Computed values

Formula	Space group	System	Theory	Result
SSbSc2	Pnma, no. 62	121Sb Mössbauer resonance	r²SCAN	isomer shift (IS) at the Sb site relative to InSb 1.64 mm/s; Sb Mössbauer quadrupole coupling constant e²qQ -0.59 mm/s; Vzz at the Sb nucleus 1.36 ×10²¹ V/m²; asymmetry parameter of the electric field gradient at Sb 0.73
FeSbTi	Pnma, no. 62	121Sb Mössbauer resonance	r²SCAN	isomer shift (IS) at the Sb site relative to InSb 2.70 mm/s; Sb Mössbauer quadrupole coupling constant e²qQ -1.38 mm/s; Vzz at the Sb nucleus 3.15 ×10²¹ V/m²; asymmetry parameter of the electric field gradient at Sb 0.46
Cu5Sb2	Ibam, no. 72	121Sb Mössbauer resonance	r²SCAN	isomer shift (IS) at the Sb site relative to InSb 0.02 mm/s; Sb Mössbauer quadrupole coupling constant e²qQ 1.18 mm/s; Vzz at the Sb nucleus -2.69 ×10²¹ V/m²; asymmetry parameter of the electric field gradient at Sb 0.80
Cs2InSb	Amm2, no. 38	121Sb Mössbauer resonance	r2SCAN+rVV10	isomer shift (IS) at the Sb site relative to InSb 0.15 mm/s; Sb Mössbauer quadrupole coupling constant e²qQ -2.46 mm/s; Vzz at the Sb nucleus 5.60 ×10²¹ V/m²; asymmetry parameter of the electric field gradient at Sb 0.62
B2KO6Sb	Cc, no. 9	121Sb Mössbauer resonance	r²SCAN	isomer shift (IS) at the Sb site relative to InSb 8.97 mm/s; Sb Mössbauer quadrupole coupling constant e²qQ 3.13 mm/s; Vzz at the Sb nucleus -7.14 ×10²¹ V/m²; asymmetry parameter of the electric field gradient at Sb 0.93
Y4SnSb2	I-42d	121Sb Mössbauer spectrum	r2SCAN+rVV10	isomer shift (IS) at the Sb site relative to InSb 1.58 mm/s; Sb Mössbauer quadrupole coupling constant e²qQ -3.73 mm/s; Vzz at the Sb nucleus 8.50 ×10²¹ V/m²; asymmetry parameter of the electric field gradient at Sb 0.10
LaNiSb	I41md, no. 109	121Sb Mössbauer resonance	r²SCAN	isomer shift (IS) at the Sb site relative to InSb 2.17 mm/s; Sb Mössbauer quadrupole coupling constant e²qQ 0.90 mm/s; Vzz at the Sb nucleus -2.04 ×10²¹ V/m²; asymmetry parameter of the electric field gradient at Sb 0.47
Ba4GeSb	C2/c, no. 15	121Sb Mössbauer resonance	r²SCAN	isomer shift (IS) at the Sb site relative to InSb 0.97 mm/s; Sb Mössbauer quadrupole coupling constant e²qQ -2.70 mm/s; Vzz at the Sb nucleus 6.17 ×10²¹ V/m²; asymmetry parameter of the electric field gradient at Sb 0.58
Ba8Pt2RhSb	P2/m, no. 10	121Sb Mössbauer resonance	r²SCAN	isomer shift (IS) at the Sb site relative to InSb 0.55 mm/s; Sb Mössbauer quadrupole coupling constant e²qQ 4.56 mm/s; Vzz at the Sb nucleus 10.4 ×10²¹ V/m²; asymmetry parameter of the electric field gradient at Sb 0.99
SbAs2P	P4mm	121Sb Mössbauer spectrum	r²SCAN	isomer shift (IS) at the Sb site relative to InSb -3.61 mm/s; Sb Mössbauer quadrupole coupling constant e²qQ 3.57 mm/s; Vzz at the Sb nucleus -8.14 ×10²¹ V/m²; asymmetry parameter of the electric field gradient at Sb 0.00
NbSbF10	P-1	121Sb Mössbauer spectrum	r2SCAN+rVV10	isomer shift (IS) at the Sb site relative to InSb 9.87 mm/s; Sb Mössbauer quadrupole coupling constant e²qQ 4.11 mm/s; Vzz at the Sb nucleus -9.38 ×10²¹ V/m²; asymmetry parameter of the electric field gradient at Sb 0.73
Fe4Sb12Sn	Im-3, no. 204	121Sb Mössbauer resonance	r²SCAN	isomer shift (IS) at the Sb site relative to InSb -0.97 mm/s; Sb Mössbauer quadrupole coupling constant e²qQ 8.66 mm/s; Vzz at the Sb nucleus -19.7 ×10²¹ V/m²; asymmetry parameter of the electric field gradient at Sb 0.67
CsSbTe2	P21/c, no. 14	121Sb Mössbauer resonance	r2SCAN+rVV10	isomer shift (IS) at the Sb site relative to InSb -4.22 mm/s; Sb Mössbauer quadrupole coupling constant e²qQ 7.12 mm/s; Vzz at the Sb nucleus -16.2 ×10²¹ V/m²; asymmetry parameter of the electric field gradient at Sb 0.77
La3Sb	Pm-3m, no. 221	121Sb Mössbauer resonance	r2SCAN+rVV10	isomer shift (IS) at the Sb site relative to InSb 1.68 mm/s; Sb Mössbauer quadrupole coupling constant e²qQ 0.00 mm/s
Hf3Pd3Sb4	I-43d, no. 220	121Sb Mössbauer resonance	r²SCAN	isomer shift (IS) at the Sb site relative to InSb 1.23 mm/s; Sb Mössbauer quadrupole coupling constant e²qQ 5.40 mm/s; Vzz at the Sb nucleus -12.3 ×10²¹ V/m²; asymmetry parameter of the electric field gradient at Sb 0.00
IrSbTe	P213, no. 198	121Sb Mössbauer resonance	r²SCAN	isomer shift (IS) at the Sb site relative to InSb 0.22 mm/s; Sb Mössbauer quadrupole coupling constant e²qQ -13.61 mm/s; Vzz at the Sb nucleus 31.0 ×10²¹ V/m²; asymmetry parameter of the electric field gradient at Sb 0.00
AtSSb	Pnma, no. 62	121Sb Mössbauer resonance	r2SCAN+rVV10	isomer shift (IS) at the Sb site relative to InSb -6.13 mm/s; Sb Mössbauer quadrupole coupling constant e²qQ 7.96 mm/s; Vzz at the Sb nucleus -18.2 ×10²¹ V/m²; asymmetry parameter of the electric field gradient at Sb 0.03
K3CmSb2O6	P-3m1, no. 164	121Sb Mössbauer resonance	r²SCAN	isomer shift (IS) at the Sb site relative to InSb 0.51 mm/s; Sb Mössbauer quadrupole coupling constant e²qQ 13.79 mm/s; Vzz at the Sb nucleus -31.4 ×10²¹ V/m²; asymmetry parameter of the electric field gradient at Sb 0.00
SrRu4Sb12	Im-3	121Sb Mössbauer spectrum	r²SCAN	isomer shift (IS) at the Sb site relative to InSb -0.33 mm/s; Sb Mössbauer quadrupole coupling constant e²qQ 7.97 mm/s; Vzz at the Sb nucleus -18.2 ×10²¹ V/m²; asymmetry parameter of the electric field gradient at Sb 0.51
I6InLi2Sb	R-3, no. 148	121Sb Mössbauer resonance	r2SCAN+rVV10	isomer shift (IS) at the Sb site relative to InSb -8.37 mm/s; Sb Mössbauer quadrupole coupling constant e²qQ -0.46 mm/s; Vzz at the Sb nucleus 1.05 ×10²¹ V/m²; asymmetry parameter of the electric field gradient at Sb 0.00
SbSnZr6	Amm2, no. 38	121Sb Mössbauer resonance	r²SCAN	isomer shift (IS) at the Sb site relative to InSb 2.37 mm/s; Sb Mössbauer quadrupole coupling constant e²qQ -1.50 mm/s; Vzz at the Sb nucleus 3.42 ×10²¹ V/m²; asymmetry parameter of the electric field gradient at Sb 0.15
HfTiSbAs	P-3m1	121Sb Mössbauer spectrum	r²SCAN	isomer shift (IS) at the Sb site relative to InSb 1.38 mm/s; Sb Mössbauer quadrupole coupling constant e²qQ 1.66 mm/s; Vzz at the Sb nucleus -3.79 ×10²¹ V/m²; asymmetry parameter of the electric field gradient at Sb 0.00
Au3SnSb	P21/m	121Sb Mössbauer spectrum	r2SCAN+rVV10	isomer shift (IS) at the Sb site relative to InSb -0.70 mm/s; Sb Mössbauer quadrupole coupling constant e²qQ 7.27 mm/s; Vzz at the Sb nucleus -16.6 ×10²¹ V/m²; asymmetry parameter of the electric field gradient at Sb 0.82
As3Rh6SbSr	P-6m2, no. 187	121Sb Mössbauer resonance	r²SCAN	isomer shift (IS) at the Sb site relative to InSb 2.88 mm/s; Sb Mössbauer quadrupole coupling constant e²qQ 0.84 mm/s; Vzz at the Sb nucleus -1.92 ×10²¹ V/m²; asymmetry parameter of the electric field gradient at Sb 0.00